Task: estimate the r2SCAN+rVV10 result for the reaction BCl3(g) + H* → BCl2* + HCl(g) (exchange with a surface group; the two bonds swap partners) at a surface Si atom on hydrogen-passivated silicon (001) surface with 2×1 periodicity (2.36 nm² cell).
Answer: d(B–Si) at the TS (bond formed) 2.16 Å, d(Cl–H) at the TS (bond formed) 1.57 Å, TS bond length of the Si–H bond that is cleaved 1.90 Å, TS bond length of the B–Cl bond that is cleaved 2.33 Å and lower bound on the imaginary frequency of the transition state 678 cm⁻¹